1. SrCaPCl (space group P3m1): PET-OMAD-S+D3(BJ) (machine-learned potential) E_form -1.74 eV atom⁻¹
2. MgZnSi (space group P-62m): DFT (r2SCAN) E_form 0.05 eV atom⁻¹
3. CdInSbS (space group R3m): DFT (PBEsol) E_form -0.29 eV atom⁻¹
4. SnMoS4 (space group Amm2): r2SCAN+D3(BJ) E_form -0.46 eV atom⁻¹
5. Hg5S2Se3 (space group Imm2): PET-MAD-S 1.6 (machine-learned potential) E_form -0.24 eV atom⁻¹
6. TiNb5N3 (space group Cm): DFT (LDA) (remark: doubtful: it includes the strain energy of another functional's geometry) E_form -1.30 eV atom⁻¹
7. beta-ruthenium tetraphosphide (space group P-1): DFT (r2SCAN) E_form -0.53 eV atom⁻¹
8. ZnBi2SnO6 (space group R3): DFT (PBEsol) E_form -1.41 eV atom⁻¹